{"formula": "gas-phase DI channel e⁻ + RuF2Cl2 → 2e⁻ + RuFCl2⁺ + F", "xc": "CCSD(T)//ωB97X-D3(BJ)", "remark": "not checked against measurements; some of this molecule's thresholds have a large triples correction; a ground state's spin is unsure", "thermochemical threshold energy at 0 K [eV]": 12.97}
{"formula": "4H-SiC", "sg": "P63mc", "case": "P on Si's site next to a vacancy of Si, 4H polytype, charge -2, spin 1/2, on the hexagonal site of Si and the quasi-cubic site of Si, about C1 symmetry, nucleus: Si with 4 C at 1.83 to 1.91 Å, 1.83 Å from the atom with the most spin, the higher in isotropic coupling's size of 2 such", "xc": "DD-PBE0 on HSE06 geometries", "remark": "the isotropic part lacks core polarization", "isotropic ²⁹Si hyperfine coupling a [MHz]": 26.6, "axial ²⁹Si hyperfine coupling b (A∥ = a + 2b) [MHz]": 0.96}
{"formula": "amorphous HfO2 on amorphous SiO2", "case": "Hf atom (bonded to 5 O at 1.93 to 2.13 Å; 2.0 Å from the defect's centre; 1.3 Å into the amorphous HfO2 from the interface) at an O vacancy (charge +2; 0.3 Å into the amorphous HfO2 from the interface) in a stack", "xc": "r2SCAN ΔSCF on HSE06 geometries", "remark": "atoms' shifts narrowly missed their lab check; one small model of the interface; includes a wider rearrangement of the stack; atoms move off their sites; the frozen core made Hf's shifts 21% too large in test molecules", "core-level Hf 4f binding-energy shift (relative to the same atom without the defect) [eV]": 1.09}
{"formula": "the reaction CH3C* → CH2C* + H* on Si/Ti-terminated Ti5Si3(0001)", "xc": "harmonic transition-state theory on RPBE//rev-vdW-DF2", "remark": "its magnetic state may differ from rev-vdW-DF2's; the program warned about an electronic state; the barrier may be too low, as DFT didn't follow the whole path", "log10 of the backward rate constant in s⁻¹ (300 °C, per site at unit coverages)": 1.3}
{"formula": "gas-phase ion-pair formation e⁻ + Cu(acac)(SMe2) → Cu(SMe2)⁺ + acac⁻ + e⁻", "case": "acac: acetylacetonato", "xc": "ωB97M-V//ωB97X-D3(BJ)", "remark": "not checked against measurements", "thermochemical threshold energy at 0 K [eV]": 6.99}
{"formula": "gas-phase ion-pair formation e⁻ + GeN → Ge⁻ + N⁺ + e⁻", "case": "parent molecule: germanium mononitride", "xc": "PBE0-D3(BJ)//ωB97X-D3(BJ)", "remark": "not checked against measurements", "thermochemical threshold energy at 0 K [eV]": 16.82}
{"formula": "polar-oriented GaN with SiO2 overlayers", "case": "Ga atom (bonded to 4 N at 1.94 to 1.97 Å; 4.9 Å from the defect's centre; 5.9 Å into the GaN from the interface at the Ga face (0001) of GaN) at interstitial H (charge -1; 5.2 Å into the GaN from the interface at the Ga face (0001) of GaN) in a stack", "xc": "HSE06", "remark": "one small model of the interface", "intrinsic-atomic-orbital (IAO) charge of Ga (ground state) [e]": 0.86}
{"formula": "tetragonal pentamolybdenum trisilicide", "sg": "#140", "xc": "r2SCAN+SOC + Boltzmann transport", "remark": "the same calculation in r2SCAN missed its lab check; the mean free path is too short for Boltzmann transport to be reliable", "electron mean free path at 295 K, as ρλ over the phonon-limited resistivity (along a) [nm]": 3.73, "electron mean free path at 295 K, as ρλ over the phonon-limited resistivity (along c) [nm]": 3.59, "current-weighted electron mean free path at 295 K (along a) [nm]": 4.15, "current-weighted electron mean free path at 295 K (along c) [nm]": 4.10}
{"formula": "Si nitride Si-N scission by HCl (Si(NH2)3-NH2 cluster, aqueous phase)", "case": "3 additional explicit water molecules, 1 M preassociated etchant, direct pathway without adduct formation", "xc": "DLPNO-CCSD(T)/CBS//B3LYP-D4 plus ωB97M-V/SMD solvation", "remark": "this method missed its lab check", "Gibbs energy of the reactant complex relative to the separated reactants (25 °C) [kJ/mol]": -39.6, "Gibbs energy of the transition state relative to the separated reactants (Si-Cl forms and Si-N breaks, 25 °C) [kJ/mol]": 9.0, "Gibbs energy of the product complex relative to the separated reactants (25 °C) [kJ/mol]": -60.9}
{"formula": "TiN(111) having a complete layer of O at the next N positions with H on one O in three, as against amorphous SiO2 with 4.1 OH/nm²", "case": "initial uptake of bis(cyclopentadienyl)dihydridomolybdenum with no inhibitor, precursor partial pressure 10 Pa", "xc": "transition-state theory on rev-vdW-DF2//r2SCAN+rVV10 (no better than guessing on published processes)", "remark": "this method missed its lab check on sticking probabilities; first steps on ideal surfaces, not a film's selectivity; one patch of a glass that a learned potential made; the limits are for a further step that takes 1 s or no time; the slab has a lower form; this approach missed its lab check on selectivity; uptake on SiO2 may be too high; uptake on oxidised TiN is rough", "lower limit of log10 of the uptake rate on oxidised TiN over that on SiO2 (150 °C)": -5.6, "lower limit of log10 of the uptake rate on oxidised TiN over that on SiO2 (250 °C)": -4.6, "upper limit of log10 of the uptake rate on oxidised TiN over that on SiO2 (150 °C)": -2.6, "upper limit of log10 of the uptake rate on oxidised TiN over that on SiO2 (250 °C)": -2.2}
{"formula": "bare W(110)", "case": "surface W atom (bonded to 10 W, and to C and W of the adsorbate; level with the adsorbate-free surface's top heavy atom; one of 2 alike) beside the adsorbed product of the step W(CO)6 → W(CO)5* + CO*, coverage 0.88 per nm²", "xc": "r2SCAN+rVV10", "remark": "the product may have lower forms", "shortest bond length W-W [Å]": 2.67, "longest bond length W-W [Å]": 3.29, "bond length W-C (to the adsorbate) [Å]": 2.22, "bond length W-W (to the adsorbate) [Å]": 2.81}
{"formula": "Ca1 Pt5", "sg": "#191", "xc": "r2SCAN", "remark": "not checked against measurements", "electron-phonon coupling constant λ": 0.376, "transport electron-phonon coupling constant λ_tr (along a)": 0.416, "transport electron-phonon coupling constant λ_tr (along c)": 0.401, "logarithmic average phonon energy ω_log [meV]": 9.78}
{"formula": "wurtzite gallium nitride", "sg": "#186", "case": "Ti interstitial defect, charge +3, spin 1/2, about Cs symmetry, nucleus: Ga with 4 N at 1.94 to 2.00 Å, 3.64 Å from the atom with the most spin, mean of 2 alike", "xc": "r2SCAN on HSE06 geometries", "remark": "the isotropic part lacks core polarization; in a test radical the isotropic part was over 25% off the all-electron value", "isotropic ⁶⁹Ga hyperfine coupling a [MHz]": 15.3, "axial ⁶⁹Ga hyperfine coupling b (A∥ = a + 2b) [MHz]": 0.97}
{"formula": "(0001) surface of fluorinated α-Al2O3, 10.2 F atoms/nm²", "case": "reaction Al(HCOO)2* + F* + HCOOH(g) → Al(HCOO)3* + HF(g) at a top Al atom (originally bonded to 3 F and 3 O), 1.37 nm² cell of a rebuilt version of the surface", "xc": "HSE06-D3(BJ)//r2SCAN+rVV10", "remark": "not checked against measurements; the starting site has a lower form; the surface has many rebuilt forms, and lower ones may exist", "reaction energy of the ligand's uptake [eV]": 0.41}
{"formula": "h-BN on monolayer WSe2", "case": "W atom (bonded to 6 Se at 2.52 Å; 3.2 Å into the monolayer WSe2 from the interface) in a stack", "xc": "r2SCAN ΔSCF on HSE06+D3(BJ) geometries", "remark": "atoms' shifts narrowly missed their lab check; one small model of the interface", "core-level W 4f binding-energy shift (relative to the mean line inside the monolayer WSe2) [eV]": 0.00}
{"formula": "monoclinic ZrO2", "sg": "P21/c", "case": "S on O's site, on the O site with 3 Zr neighbours at a mean 2.09 Å, net spin 0 μB at charge +6 and 1 μB at charge +5, in a metastable form at charge +5", "xc": "HSE06", "remark": "it has rearranged away from the named sites; one charge is never the lowest (negative U); an unsure charge correction; from an extrapolated curve; such values missed their lab check", "relaxation energy (charge +5, from the geometry of charge +6) [eV]": 0.77, "Huang Rhys factor (charge +5, from the geometry of charge +6)": 16}
{"formula": "the aqueous cleavage of the Si-N bond of Si(OH)-NH at a corner of the cage Si4(NH)6, whose other corners bear H (a cluster model of silicon nitride) by water (helped by H3PO4)", "case": "3 further explicit waters, etchant at 1 mol/L, a second alternative to the lowest path found, associative path", "xc": "LC-ωPBE-D3(BJ)/SMD//B3LYP-D4", "remark": "this method missed its lab check; the vibrations don't confirm a saddle; ωB97M-V's Si-N barriers are far below those from measured etch rates", "Gibbs energy barrier at 25 °C (largest rise from the reactants or any minimum reached first) [kJ/mol]": 65.4}
{"formula": "H/Si(111) at a coverage of one H on every top-layer Si atom", "case": "etch step (*Si)SiHCl2 + HF(g) → *SiH + SiHCl2F(g) (HF breaking the last Si-Si back bond), simulation cell of 1.15 nm²", "xc": "rev-vdW-DF2//r2SCAN+rVV10", "remark": "r2SCAN+rVV10 missed its lab check on barriers", "activation barrier (from the adsorbed state) [eV]": 1.46, "transition-state energy (relative to the separated reactants) [eV]": 1.26, "reverse barrier (from the adsorbed products) [eV]": 2.40}
{"formula": "unsupported 6-cation-layer HfO2 (010) slab cleaved from the centrosymmetric orthorhombic Pbcn phase", "case": "clean slab, indexed to a 4.9 × 5.7 × 5.2 Å bulk cell", "xc": "HSE06 on r2SCAN+rVV10 geometries", "remark": "this method missed its lab check; the k-mesh can miss a band edge", "ionisation energy (from the bulk band edge, mean of both faces) [eV]": 8.55}
{"formula": "the reaction CNH* → CN* + H* on Ni/Si-terminated NiSi(010) (axes b < a < c)", "xc": "harmonic transition-state theory on rev-vdW-DF2", "remark": "this method missed its lab check on barriers", "log10 of the forward rate constant in s⁻¹ (200 °C)": 5.5, "log10 of the forward rate constant in s⁻¹ (300 °C)": 6.9, "log10 of the forward rate constant in s⁻¹ (400 °C)": 7.8, "log10 of the backward rate constant in s⁻¹ (300 °C, per site at unit coverages)": 4.4}
{"formula": "interstitial N2 molecule in 4:2:3 amorphous In-Ga-Zn oxide (ratio In:Ga:Zn)", "case": "Fermi energy at the conduction band edge, relative to gaseous N2", "xc": "DD-PBE0", "remark": "a learned potential made the glass; not checked against measurements; without dispersion", "standard deviation over sites beside voids of the formation energy (charge 0) [eV]": 0.40}
{"formula": "(11-26)[1-100] symmetrical tilt boundary in hexagonal close-packed ruthenium", "xc": "r2SCAN", "remark": "this method missed its lab check", "grain boundary energy [J/m²]": 1.918, "excess volume per area [Å]": 0.27}
{"formula": "the reaction Co(CO)3(NO)* → Co(CO)3* + NO* on Si-terminated CoSi2(111) precovered with 16.1 Si per nm²", "case": "1.12 nm² cell", "xc": "RPBE//rev-vdW-DF2", "remark": "this method puts whole depositions too far uphill", "reaction energy (each species adsorbed separately) [eV]": 0.53}
{"formula": "amorphous In-Ga-Zn-O (In:Ga:Zn = 1:1:4)", "case": "O atom (bonded to 4 Zn; 2.58 Å from the defect) at an O vacancy (charge +2; the missing O was bonded to 1 In and 3 Zn; nearest metals In at 2.0 Å, Zn at 2.4 Å, Zn at 2.4 Å, Zn at 2.5 Å and Zn at 3.1 Å)", "xc": "HSE06 on r2SCAN geometries", "remark": "such values missed their lab check; a learned potential made the glass; the sign means little, as η is near 1", "quadrupole coupling C_Q of ¹⁷O [MHz]": -2.83}
{"formula": "methylated amorphous SiO2 (a model of SiOCH), with 2.8 Si-CH3 and 1.4 OH per nm²", "case": "reaction O-[C4H12NSi]* + Ta(NMe2)5 → O-Ta(NMe2)4* + [C4H12NSi]NMe2 (Ta(NMe2)5 = pentakis(dimethylamido)tantalum) at a full inhibitor layer of bis(dimethylamino)dimethylsilane (bound by SiMe2(NMe2)2 + H* → SiC4H12N* + C2H7N; 0.7 per nm²), 1.45 nm² cell, gas at 10 Pa", "xc": "transition-state theory on ωB97M-V//r2SCAN+rVV10", "remark": "not checked against measurements; a higher saddle may lie on the way; from a constrained structure, not a true saddle; one patch of a glass that a learned potential made; the slab may have a lower form; with estimated vibrations", "log10 of the rate constant of the reaction from the adsorbed state in s⁻¹ (250 °C)": -15.0}
{"formula": "Al(CH3CH(CH2)CH3)F2/RuAl(100) (Al-terminated)", "xc": "r2SCAN+rVV10//rev-vdW-DF2", "remark": "the same calculation in rev-vdW-DF2 missed its lab check", "adsorption energy (negative if bound) [eV]": -2.87, "formation energy (against Al(s), CH4(g), HF(g) and H2(g)) [eV]": -2.71}
{"formula": "Ga2O3 with an amorphous structure", "case": "O atom (bonded to 3 Ga; 3.15 Å from the defect) at interstitial H (charge -1; as H on metal; nearest metals Ga at 1.6 Å, Ga at 2.1 Å, Ga at 2.8 Å, Ga at 2.8 Å and Ga at 3.5 Å)", "xc": "r2SCAN", "remark": "such values missed their lab check; a learned potential made the glass; usually not the lowest form at this charge", "quadrupole coupling C_Q of ¹⁷O [MHz]": 5.74, "field-gradient asymmetry η": 0.35}
{"formula": "*CH3N → *CH3 + *N over Mo(321)", "xc": "harmonic transition-state theory on rev-vdW-DF2", "remark": "this method missed its lab check on barriers", "log10 of the forward rate constant in s⁻¹ (200 °C)": -2.1, "log10 of the forward rate constant in s⁻¹ (300 °C)": 0.5, "log10 of the forward rate constant in s⁻¹ (400 °C)": 2.3, "log10 of the backward rate constant in s⁻¹ (300 °C, per site at unit coverages)": -6.2}
{"formula": "Al on Zr's site in a stack of monoclinic ZrO2(010) between TiN(001) electrodes with 5.5 more O per nm²", "case": "5.9 Å from the electrode's outer plane at interface 1, in the monoclinic ZrO2, at a site bonded to 7 O, 9.2×10¹³ per cm²", "xc": "r2SCAN", "remark": "one site in one model", "charge state at the electrode's Fermi level [e]": -1, "number of Bader electrons that the electrode gains from the defect": -0.37, "Bader charge of the Al atom [e]": 2.60, "length of the Al atom's shortest bond, to O [Å]": 1.89}
{"formula": "gaseous HOCH2CH2OH", "case": "name: ethylene glycol", "xc": "ωB97X-D3(BJ)", "zero-point energy [eV]": 2.348}
{"formula": "beta-silicon nitride", "case": "Ta interstitial defect, charge +2, spin 3/2, about S6 symmetry, nucleus: Si with 4 N at 1.72 to 1.79 Å, 3.47 Å from the atom with the most spin, mean of 6 alike", "xc": "HSE06", "remark": "the isotropic part lacks core polarization", "principal ²⁹Si hyperfine value (smallest in size) [MHz]": -7.53, "principal ²⁹Si hyperfine value (middle in size) [MHz]": -7.74, "principal ²⁹Si hyperfine value (largest in size) [MHz]": -9.06}
{"formula": "ZnO (wurtzite), Be content 8.33% of cation sites", "case": "(0001)-oriented film at -3% biaxial strain, single Zn44Be4O48 special quasirandom structure, monodomain", "xc": "r2SCAN+rVV10", "remark": "not checked against measurements", "piezoelectric constant e33 [C/m²]": 0.94, "piezoelectric constant e31 [C/m²]": -0.85, "piezoelectric constant e15 [C/m²]": -0.65, "piezoelectric constant e31,f of a clamped film [C/m²]": -1.27}